The etch step (*Si)2(*SiBr)SiBr + HF(g) → (*Si)2(*SiBr)SiF + HBr(g) (HF replacing Br) on Br-terminated Si(100)-(2×1) (one Br per dimer atom) (1.18 nm² cell) was studied in HSE06-D3(BJ)//r2SCAN+rVV10 with a CCSD(T) cluster correction (remark: not checked against measurements), where its adsorption energy before reaction (negative if bound) equals -0.09 eV, its reaction energy (from the separated reactants to the separated products) equals -0.05 eV, its reaction energy (from the separated reactants to the adsorbed products, before desorption) equals -0.27 eV and its desorption energy of the gaseous product equals 0.23 eV.
Within ωB97M-V//r2SCAN+rVV10, the reaction O-H* + SiMe3(NMe2) → O-SiMe3* + HNMe2 (first ligand exchange) on β-Si3N4(0001) surface with 6.0 OH/nm² and 6.0 NH/nm² (1.50 nm² cell) (remark: not checked against measurements) is found to have an adsorption energy before reaction (negative if bound) of -0.88 eV, a reaction energy (from the separated reactants to the separated products) of -0.99 eV, a reaction energy (from the separated reactants to the separated products, at the best site found) of -1.07 eV, a reaction energy (from the separated reactants to the adsorbed products, before desorption) of -1.78 eV and a desorption energy of the gaseous product of 0.79 eV.
The reaction H2O(g) → OH* + H* (dissociative adsorption) at the two atoms of one dimer (bare Ge and bare Ge) on 2×1-reconstructed Si(001), otherwise H-terminated (2.36 nm² cell) was studied in r2SCAN+rVV10 (remark: not checked against measurements), where its adsorption energy before reaction (negative if bound) equals -0.63 eV and its reaction energy (from the separated reactants to the product) equals -1.52 eV.
Within RPBE//r2SCAN+rVV10, the reaction O-H* + WF6 → O-WF5* + HF (first ligand exchange) on hydroxylated m-HfO2(-111) with 2.3 terminal and 2.3 bridging OH groups per nm² (1.31 nm² cell) (remark: not checked against measurements; other bonds change too) is found to have an adsorption energy before reaction (negative if bound) of -0.19 eV, a reaction energy (from the separated reactants to the separated products) of -0.65 eV and a reaction energy (from the separated reactants to the adsorbed products, before desorption) of -0.15 eV.
Within ωB97M-V//r2SCAN+rVV10 with a CCSD(T) cluster correction, the ligand transfer F* + AlCl2(CH3) → Cl* + AlFCl(CH3), which hands Cl to a top Si atom (originally bonded to 3 O and 1 F) on low-cristobalite SiO2(101) with 4.9 F per nm² (1.63 nm² cell) (remark: not checked against measurements) is found to have an adsorption energy before reaction (negative if bound) of -0.64 eV, a reaction energy (from the separated reactants to the separated products) of 0.29 eV, a reaction energy (from the separated reactants to the adsorbed products, before desorption) of 0.06 eV and a desorption energy of the gaseous product of 0.24 eV.
The reaction H2 → H* + H* (dissociative adsorption) on bare TiN film surface, (100) orientation (1.16 nm² cell) was studied in RPBE//r2SCAN+rVV10 (remark: not checked against measurements; its electronic state is in doubt), where its adsorption energy before reaction (negative if bound) equals 0.08 eV.
Within rev-vdW-DF2//r2SCAN+rVV10, the reaction O-H* + WF6 → O-WF5* + HF (first ligand exchange) on Ge(100)-(2×1) with OH-Ge-Ge-H dimers, all oriented the same way along the row (1.28 nm² cell) (remark: not checked against measurements) is found to have an adsorption energy before reaction (negative if bound) of -0.70 eV, a reaction energy (from the separated reactants to the separated products) of -0.60 eV, a reaction energy (from the separated reactants to the adsorbed products, before desorption) of -1.20 eV and a desorption energy of the gaseous product of 0.60 eV.
The reaction NH3(g) + CH3* → NH2* + CH4(g) (exchange with a surface group; the molecule's H atom bonds to the surface group's C atom, and the rest of the molecule stays on the surface) at a surface Ga atom on otherwise H-passivated GaN(0001) slab in which one Al replaces the nearest like top-layer atom not bonded to the reactive site (H on three top atoms in four, a neighbouring Ga bears H, 1.05 nm² cell) was studied in r2SCAN+rVV10 (remark: not checked against measurements), where its adsorption energy before reaction (negative if bound) equals -2.03 eV, its reaction energy (from the separated reactants to the separated products) equals -0.84 eV and its reaction energy (from the separated reactants to the adsorbed products, before desorption) equals -0.70 eV.
The etch step *ZnF + HF(g) → *ZnF-F + H (on 1 O) (HF splitting its H-F bond; once the site has reacted with 1 HF) on bare amorphous InGaZnO4 (at a site with one Zn that starts bonded to F at 1.96, O at 1.96, O at 1.98 and O at 2.04 Å, 1.16 nm² cell) was studied in HSE06-D3(BJ)//r2SCAN+rVV10 (remark: not checked against measurements; one patch of a glass that a learned potential made; the reference surface relaxed to a lower form), where its adsorption energy before reaction (negative if bound) equals -0.87 eV and its reaction energy (from the separated reactants to the product) equals -0.72 eV.
The reaction Al(CH3)3(g) → Al(CH3)2* + CH3* (dissociative adsorption) at two atoms of one trimer (bare As and bare As) on bare GaAs(111)B-(2×2) (1.66 nm² cell) was studied in RPBE//r2SCAN+rVV10 (remark: not checked against measurements), where its adsorption energy before reaction (negative if bound) equals 0.18 eV and its reaction energy (from the separated reactants to the product) equals 0.17 eV.
The reaction SiCl2(g) + H* → SiHCl2* (insertion in a surface bond) at a surface Si atom at a step's edge on hydrogen-covered (000-1) face of 4H-SiC with bilayer-high surface steps (2.62 nm² cell) was studied in ωB97M-V//r2SCAN+rVV10 (remark: not checked against measurements), where its adsorption energy before reaction (negative if bound) equals -0.65 eV and its reaction energy (from the separated reactants to the product) equals -1.50 eV.
Within r2SCAN+rVV10, the reaction O-H* + AlCl3 → O-AlCl2* + HCl (first ligand exchange) on α-Al2O3(0001), hydroxylated, 15.3 bridging OH groups/nm² (1.37 nm² cell) (remark: not checked against measurements) is found to have an adsorption energy before reaction (negative if bound) of -2.99 eV, a reaction energy (from the separated reactants to the separated products) of -1.60 eV, a reaction energy (from the separated reactants to the separated products, at the best site found) of -1.84 eV, a reaction energy (from the separated reactants to the adsorbed products, before desorption) of -2.17 eV and a desorption energy of the gaseous product of 0.57 eV.